First-principles data

Pd2ZnIn2 in P-3m1 was studied in r2SCAN, where its plasma frequency equals 6.52 eV, its rms Fermi velocity equals 10.1 ×10⁵ m/s, its resistivity times mean free path equals 11.9 ×10⁻¹⁶ Ω m², its lowest plasma frequency equals 5.90 eV, its highest plasma frequency equals 6.81 eV and its resistivity times mean free path along best axis equals 11.1 ×10⁻¹⁶ Ω m². Pt3Zn2Al in Cmmm was studied in r2SCAN, where its permittivity at 633 nm (ε1) equals -5.4 and its permittivity at 633 nm (ε2) equals 11.